First-principles data

According to PET-OMAD-S (machine-learned potential), Mg₂NiO₄ in Imma, no. 74 has a V/N of 10.1 Å³/atom.
According to PET-OMat-S (machine-learned potential), BaCaFeO₆Sr in P4₂/mmc, no. 131 has a V/N of 14.0 Å³/atom.
At the DFT (PBEsol) level, HgSSn₃Te₃ in R3m, no. 160 shows a V/N of 27.9 Å³/atom.
According to r2SCAN+rVV10, Ta4Pt5Pd in P4/mmm has a V/N of 15.8 Å³/atom.
According to SevenNet-l3i5 (machine-learned potential), Al₃InNb₁₂ in Pmmm, no. 47 ([010] axis strained uniaxially by -0.75%) has a V/N of 18.0 Å³/atom.
According to DFT (PBEsol), Ba4SnGeBi4 in Cm has a V/N of 36.9 Å³/atom.
According to DFT (PBEsol), Cu₃SbTe₄ in Fmm2, no. 42 (chemically ordered, I4̄2m) has a V/N of 27.2 Å³/atom.
According to MACE-MPA-0 (machine-learned potential), Fe₂NpSi₂ in I4/mmm, no. 139 (ε_biax = +3% in the (001) plane) has a V/N of 15.5 Å³/atom.
According to PET-OMat-S (machine-learned potential), Pb3CdSe4 in P4/mmm (P4/mmm order) has a V/N of 28.6 Å³/atom.
According to SG4, CrIr₁₀V in Imm2, no. 44 has a V/N of 13.7 Å³/atom.
According to hybrid DFT (HSE06), Al₃Rh₅ in Cmmm, no. 65 (ε_biax = +1% in the (010) plane) has a V/N of 13.5 Å³/atom.
According to PET-OMat-S (machine-learned potential), MgSe₂Te₄Zn₅ in P3m1, no. 156 (ε_biax = +2.4% in the (0001) plane) has a V/N of 29.3 Å³/atom.
At the DFT (PBEsol) level, HfPTi in P6̄2m, no. 189 ([112̄0] axis strained uniaxially by +1%) shows a V/N of 15.8 Å³/atom.
At the DFT (r2SCAN) level, Al₅As₃NP in R3m, no. 160 shows a V/N of 19.7 Å³/atom.
At the optPBE-vdW level, AuNaS₂ in C2/m, no. 12 shows a V/N of 23.3 Å³/atom.
According to DFT (r2SCAN), Rb₂Se₅Si₂ in C2/c, no. 15 (ε_biax = -3.6% in the (001) plane) has a V/N of 31.4 Å³/atom.